First-principles data

When an inhibitor layer of (tert-butyl)(dimethylamino)dimethylsilane (bound by SiMe2(tBu)(NMe2) + H* → SiC6H15* + C2H7N) on methylated amorphous SiO2 (a model of SiOCH), with 2.8 Si-CH3 and 1.4 OH per nm² (1.45 nm² cell) is calculated with ωB97M-V//r2SCAN+rVV10 (remark: r2SCAN+rVV10 missed its lab check on layers' densities and losses; one more molecule would fit; one patch of a glass that a learned potential made; the slab may have a lower form), the reaction energy per added molecule (from 0 to 0.7 per nm²) is -1.14 eV and the reaction energy per added molecule (from 0.7 to 1.4 per nm²) is -0.43 eV.
When a pseudomorphic Ta overlayer on Au(100) is calculated with rev-vdW-DF2 (remark: the same calculation in r2SCAN+rVV10 missed its lab check on wetting), the energy per atom to add monolayer 1 from the unstrained bulk metal (negative if it wets) is 1.13 eV, the change in surface energy from the first monolayer, against the bulk metal is 2.11 J/m², the binding energy per atom of the first monolayer against free atoms (positive if bound) is 7.13 eV and the energy per atom to bury the first monolayer under the substrate's top layer is -1.36 eV.
When tetragonal (P42/nmc) ZrO2 with uncompensated vacancies on 1.56% of the O sites (stress-free, Zr32O63 cell) is calculated with LDA (remark: not checked against measurements), the mean optical permittivity is 5.87.
When the surface reaction Al(CH3)3* + NiCl2* ⟶ Al(CH3)3Cl* + NiCl* on the Al/Ni-terminated NiAl(110) slab is calculated with optB88-vdW//rev-vdW-DF2 (remark: the same calculation in rev-vdW-DF2 missed its lab check; close to its periodic image, so may depend on the cell's size; a lower path, on which other bonds change too, may exist; only an estimate, as no saddle converged; further bonds break past the saddle), the activation barrier from the separately adsorbed reactants is 0.82 eV.
We ran r2SCAN+rVV10 on germanium-doped tetragonal-phase ZrO2 (P42/nmc), doping level 18.8% of cation sites (stress-free, one quasi-random Zr26Ge6O64 cell) (remark: not checked against measurements) and found that its Hill bulk modulus is 198 GPa and its Hill shear modulus is 52 GPa.
When one Ag atom on free-standing monolayer h-BN with a 21.8° tilt boundary of pentagons and heptagons, with B-B bonds (where it lands from below) is calculated with r2SCAN+rVV10 (remark: this method missed its lab check), the height above the sheet's mid-plane is -2.36 Å.
We ran DD-PBE0 on r2SCAN geometries on lithium interstitial in amorphous MgAl2O4 (charge +1, mean over cells) (remark: not checked against measurements; a learned potential made the glass) and found that its barrier to migrate 10 Å from its lowest site is 1.64 eV.
We ran DD-RSH-CAM on interstitial Ti in zinc-blende BP (F-43m) (remark: a lower state may be missing; this method missed its lab check on levels) and found that its zero phonon line (electron capture at charge +2) is 1.57 eV, its relaxation energy (electron capture at charge +2) is 0.08 eV, its emission peak if radiative (electron capture at charge +2) is 1.50 eV and its emission width at 300 K (electron capture at charge +2) is 0.15 eV.
When gaseous NbI3 (name: niobium triiodide) is calculated with ωB97M-V//ωB97X-D3(BJ), the ground-state spin multiplicity is 3.
When CO2(ads) → CO(ads) + O(ads) on Ir(111) at a CH precoverage of 3.9 nm⁻² (1.03 nm² cell) is calculated with r2SCAN+rVV10//rev-vdW-DF2 (remark: the same calculation in rev-vdW-DF2 missed its lab check on clean surfaces' barriers), the activation barrier from the adsorbed reactant is 0.72 eV, the reverse activation barrier from the separately adsorbed products is 1.23 eV, the energy of the transition state relative to the gas-phase reactant is 0.42 eV and the energy of the transition state less that on the clean surface, both relative to the gas is 0.26 eV.
We ran HSE06 on r2SCAN+rVV10 geometries on a free-standing (110) film of 8 cation layers cut from polar orthorhombic (Pca21) HfO2 (polar axis c, with 1 × (3 O replaced by 2 N) on each face per 36 Å² cell) (remark: not checked against measurements) and found that its surface energy (mean of both faces, relative to the crystal and free NH3 and H2O at 0 K) is 3.48 J/m², its energy relative to the bulk monoclinic (P21/c) phase and free NH3 and H2O at 0 K is 1063.2 meV per cation, its energy of the crystal that it was cut from relative to the bulk monoclinic (P21/c) phase is 72.4 meV per cation, its energy change from the bare film (per 3 O replaced by 2 N, taking up NH3 and giving off H2O, negative if favorable) is 4.135 eV, its magnitude of the difference between its faces' vacuum levels is 0.00 eV and its change in ionisation energy from the bare film (from the bulk band edge, mean of both faces) is -0.17 eV.
We ran HSE06 on H interstitial near the Si4O5N2–Si(001) interface (4.3 Å into the amorphous Si4O5N2 from interface 1, bonded to 1 N at charge +1, bonded to 1 Si at charge -1) (remark: one site in one model) and found that its net spin moment (charge state +1) is 0.00 μB, its length of the H atom's shortest bond, to N (charge state +1) is 1.028 Å and its intrinsic atomic orbital (IAO) charge of the H atom (charge state +1) is 0.36 e.
We ran r2SCAN + Boltzmann transport with a constant mean free path on YVB4 (yttrium vanadium boride) (No. 55) (r2SCAN structure, axes c < a < b) (remark: not checked against measurements) and found that its transverse orbital magnetoresistance Δρ/ρ (averaged over three axes, with field times mean free path at 100 T nm) is 3.5 %, its transverse orbital magnetoresistance Δρ/ρ (averaged over three axes, with field times mean free path at 1000 T nm) is 110 %, its longitudinal orbital magnetoresistance Δρ/ρ (averaged over three axes, with field times mean free path at 100 T nm) is 1.7 % and its longitudinal orbital magnetoresistance Δρ/ρ (averaged over three axes, with field times mean free path at 1000 T nm) is 26 %.
When InP (indium phosphide) (No. 216) (in shear on (111) along [-1-12], other stresses relaxed) is calculated with r²SCAN (remark: on a k-mesh that may miss the band edges), the theoretical band gap (at 0% shear strain) is 1.02 eV, the theoretical band gap (at 1.4% shear strain) is 0.98 eV, the theoretical band gap (at 3.5% shear strain) is 0.93 eV, the theoretical band gap (at 7% shear strain) is 0.82 eV, the theoretical band gap (at 10.5% shear strain) is 0.69 eV and the theoretical band gap (at 14% shear strain) is 0.56 eV.
When an In atom (bonded to 5 O at 2.06 to 2.23 Å) in amorphous In2O3 (defect-free, quenched sample 1) is calculated with HSE06 on r2SCAN geometries (remark: such values missed their lab check, which had only other elements; a learned potential made the glass), the quadrupole coupling C_Q of ¹¹⁵In is 210 MHz.
We ran PBE0-D3(BJ)//ωB97X-D3(BJ) on the gas-phase dissociative electron attachment e⁻ + GeCl(NMe2) → Ge(NMe2)⁻ + Cl (remark: not checked against measurements; a ground state's spin is unsure) and found that its thermochemical threshold energy at 0 K is 3.80 eV.
We ran HSE06 on r2SCAN+rVV10 geometries on the 180° polarization domain wall on the (110) plane of orthorhombic ZrO2 (space group No. 29, Pca2_1) (a twin that exchanges a and b, by the operation (b,-a,-c)) (remark: not checked against measurements) and found that its theoretical band gap (of a single domain, on the supercell's k-mesh) is 5.56 eV, its theoretical band gap (with the walls, on the supercell's k-mesh) is 5.46 eV, its valence band edge relative to a single domain's is 0.03 eV and its conduction band edge relative to a single domain's is -0.08 eV.
We ran r2SCAN+rVV10 on a free-standing (111) film of 5 cation layers cut from polar orthorhombic (Pca21) Hf0.5Zr0.5O2 (polar axis c, Hf and Zr in alternate planes, with 1 × (O replaced by N on the positive face and O replaced by F on the negative face) per 45 Å² cell) (remark: not checked against measurements) and found that its mean bond length of N bound to 4 cations (inside the film) is 2.13 Å and its mean Bader charge of N bound to 4 cations (inside the film) is -1.64 e.
We ran r2SCAN+rVV10 on a shorted capacitor of tetragonal (P4mm) KNbO3 (001) between Ni-ended NiAl(001) electrodes (17 cation planes thick, ending in KO, CsCl-type NiAl strained to fit the film, abrupt single-domain model, at the interface that the polarization points toward) (remark: not checked against measurements) and found that its areal density of contacts from the film's O to the electrode's Ni is 6.3 per nm², its shortest length of contacts from the film's O to the electrode's Ni is 1.97 Å, its mean length of contacts from the film's O to the electrode's Ni is 1.97 Å, its areal density of contacts from the film's K to the electrode's Ni is 31.7 per nm², its shortest length of contacts from the film's K to the electrode's Ni is 2.51 Å and its mean length of contacts from the film's K to the electrode's Ni is 3.34 Å.
When the aqueous conversion of [Hg(C3H4N2)(OH)(H2O)]⁺ (T-shaped, singlet, ligand bound by 1 ring N, protonated at ring N) to [Hg(C3H4N2)(OH)]⁺ (linear, singlet, ligand bound by 1 ring N, protonated at ring N) (balanced by liquid water; ligand, in any protonation state: pyrazole) is calculated with PBE0-D3(BJ)/SMD//B3LYP-D4 with no outer waters (remark: not checked against measurements), the standard Gibbs energy change at 25 °C is -5.9 kJ/mol.
We ran ωB97M-V//ωB97X-D3(BJ) on the gas-phase ion-pair formation e⁻ + InMe(iBu) → In(iBu)⁺ + CH3⁻ + e⁻ (remark: not checked against measurements) and found that its thermochemical threshold energy at 0 K is 7.95 eV.
When the gas-phase dissociative ionization e⁻ + GaMe2(NH2) → GaMe2⁺ + NH2 + 2 e⁻ is calculated with PBE0-D3(BJ)//ωB97X-D3(BJ) (remark: not checked against measurements), the thermochemical threshold energy at 0 K is 9.76 eV.
When Sn migration by the vacancy mechanism in Rh (Fm-3m) (path: the lowest for long-range travel, on Rh's site, paired with a vacancy of Rh) is calculated with PBEsol (remark: this method missed its lab check), the migration barrier at a hydrostatic volume change of -1.5% is 2.267 eV, the migration barrier at a hydrostatic volume change of +1.5% is 2.110 eV, the migration barrier at -2% biaxial strain in the (111) plane in the most favourable orientation is 2.274 eV, the migration barrier at +2% biaxial strain in the (111) plane in the most favourable orientation is 2.001 eV, the migration barrier at -1% strain under uniaxial stress along [100] in the most favourable orientation is 2.134 eV and the migration barrier at +1% strain under uniaxial stress along [100] in the most favourable orientation is 2.063 eV.
We ran RPBE-D3//r2SCAN+rVV10 on butanal adsorbed on Si(100)-(2×1), with one Cl on each dimer atom (coverage 0.85 per nm², reacted: its O on 1 Si, 1 of its C on 1 Si, inserted into a surface bond, and in the surface 1 Si-Si bond opened) (remark: not checked against measurements; other products may be lower) and found that its reactive adsorption energy from the gas (negative if exothermic) is -0.49 eV.